First-principles data

Q: What does r2SCAN-D4//ωB97X-D3(BJ) give for the gas-phase dissociative electron attachment e⁻ + SnEtCl3 → SnCl3⁻ + C2H5 (remark: not checked against measurements)?
A: The thermochemical threshold energy at 0 K is -1.52 eV.